Computed values

- SrGdCuSe3 (Pnma): hybrid DFT (HSE06) theoretical direct band gap 1.87 eV, theoretical electronic band gap E_g with SOC included 1.81 eV
- Ba6Cm2Mo3O18 (R-3): r2SCAN+U theoretical direct band gap 1.47 eV
- SrCaScGaO5 (Cm): HSEsol theoretical direct band gap 4.50 eV, theoretical electronic band gap E_g with SOC included 4.50 eV, ρ 4.49 g/cm³, E_compound − E_competing phases 25 meV per atom
- half-Heusler HfRhAs (F-43m): hybrid DFT (HSE06) theoretical direct band gap 1.03 eV, theoretical electronic band gap E_g with SOC included 1.02 eV